{"compound": "silver(I) tungstate", "space_group": "Fd3̄m", "method": "DFT (PBEsol)", "net magnetic moment [μB/atom]": 0.0}
{"compound": "2H-Ge₀.₅Si₀.₅", "method": "r2SCAN meta-GGA", "net magnetic moment [μB/atom]": 0.0}